At the r2SCAN and HSE06 level, chalcocyanite (CuSO4) shows a highest polar longitudinal frequency of 1294 cm-1.
At the r2SCAN+U and HSE06 level, K2Fe(SO4)2·2H2O (space group P-1) shows a highest polar longitudinal frequency of 3628 cm-1.
At the r2SCAN+U level, AgCoO2 (space group P63/mmc) shows a highest polar longitudinal frequency of 711 cm-1.
According to DFT (r2SCAN), CaReO4Cl·2H2O (space group Cmcm) (remark: has imaginary modes) has a highest polar longitudinal frequency of 3498 cm-1.
According to r2SCAN and HSE06, BaAg(SeO3)2 (space group C2/c) has a highest polar longitudinal frequency of 847 cm-1.
According to DFT (r2SCAN), HgZn2S3 (space group Fdd2) has a highest polar longitudinal frequency of 338 cm-1.
At the r2SCAN and r2SCAN+rVV10 level, CH3NH3AsO2·H2O (space group P21) shows a highest polar longitudinal frequency of 3384 cm-1.
At the r2SCAN and r2SCAN+rVV10 level, YSbS3 (space group P21/m) shows a highest polar longitudinal frequency of 332 cm-1.